DFT results

compound	case	functional	remark	energy relative to the bulk rutile (P42/mnm) phase and free O2 at 0 K [meV per cation]
freestanding (101)-oriented rutile TiO₂ (P42/mnm) film 6 cation layers thick	2 added O per 50 Å² on each face, bound as peroxide, 2×1 supercell	r²SCAN+rVV10	not checked against measurements; these methods wrongly put other TiO2 phases below rutile	414.2